compound; symmetry; functional; ν_VRH; longitudinal sound velocity vl (polycrystalline) [km s⁻¹]; polycrystalline transverse sound velocity [km s⁻¹]; Debye temperature derived from elastic moduli [K]
W2IrPt; Pmmm, no. 47; DFT (PBEsol); 0.263; 5.333; 3.023; 406.8